First-principles data

6H-SiC [P63mc], started as P63mc (form 2)
functional: revTPSS
remark: doubtful: it includes the strain energy of another functional's geometry
energy relative to the R3m structure: -0.21 meV/atom

TiPbO₃ [#38]
functional: DFT-PBE
energy relative to the R3m structure: -2.69 meV/atom